{"compound": "K3Sr2OsO6", "space_group": "C2/m", "method": "r2SCAN shifted to the HSE06 gap", "refractive index extrapolated to infinite wavelength": 1.91, "electronic contribution to the dielectric constant": 3.64, "n at 589 nm": 1.97, "Δn (long-wavelength limit)": 0.043, "Δn(589 nm)": 0.051, "Abbe number (νd)": 16}
{"compound": "ordered RbLiPSe3", "space_group": "C2/m", "method": "r2SCAN+rVV10 shifted to the HSE06 gap", "refractive index extrapolated to infinite wavelength": 2.16, "electronic contribution to the dielectric constant": 4.67, "n at 589 nm": 2.28, "Δn (long-wavelength limit)": 0.196, "Δn(589 nm)": 0.250, "photon energy at which the direct absorption coefficient reaches 1 μm⁻¹ [eV]": 2.86}
{"compound": "Zn3B7O13Cl (zinc chloroborate)", "space_group": "R3c", "method": "r2SCAN shifted to the HSE06 gap", "refractive index extrapolated to infinite wavelength": 1.72, "electronic contribution to the dielectric constant": 2.95, "n at 589 nm": 1.73, "Δn (long-wavelength limit)": 0.027, "Δn(589 nm)": 0.028, "Abbe number (νd)": 76}
{"compound": "ordered TlI0.8Br0.2", "space_group": "Immm", "method": "r2SCAN shifted to the HSE06 gap + spin-orbit coupling", "refractive index extrapolated to infinite wavelength": 2.44, "electronic contribution to the dielectric constant": 5.97, "n at 589 nm": 2.75, "Δn (long-wavelength limit)": 0.004, "Δn(589 nm)": 0.009, "photon energy at which the direct absorption coefficient reaches 1 μm⁻¹ [eV]": 2.25}
{"compound": "Ag2MnAuCl8", "space_group": "P-1", "method": "r2SCAN+U shifted to the HSE06 gap", "refractive index extrapolated to infinite wavelength": 2.52, "electronic contribution to the dielectric constant": 6.35, "n at 589 nm": 2.75, "Δn (long-wavelength limit)": 0.886, "Δn(589 nm)": 1.483, "photon energy at which the direct absorption coefficient reaches 1 μm⁻¹ [eV]": 1.21}
{"compound": "Ga2O3", "space_group": "R-3", "observed": "Ga2O3 (C2/m): refractive index = 1.93, electronic permittivity = 3.72 (square of refractive index)", "method": "r2SCAN shifted to the HSE06 gap", "refractive index extrapolated to infinite wavelength": 1.89, "electronic contribution to the dielectric constant": 3.58, "n at 589 nm": 1.92, "Δn (long-wavelength limit)": 0.046, "Δn(589 nm)": 0.048, "Abbe number (νd)": 48}
{"compound": "HoVO4", "space_group": "I41/amd", "method": "r2SCAN shifted to the HSE06 gap", "refractive index extrapolated to infinite wavelength": 2.04, "electronic contribution to the dielectric constant": 4.14, "n at 589 nm": 2.09, "Δn (long-wavelength limit)": 0.171, "Δn(589 nm)": 0.186, "Abbe number (νd)": 29}
{"compound": "C7H4O3Pb", "space_group": "P2_1/c", "method": "r2SCAN+rVV10 shifted to the HSE06 gap", "refractive index extrapolated to infinite wavelength": 1.92, "electronic contribution to the dielectric constant": 3.70, "n at 589 nm": 1.99, "Δn (long-wavelength limit)": 0.164, "Δn(589 nm)": 0.190, "Abbe number (νd)": 18}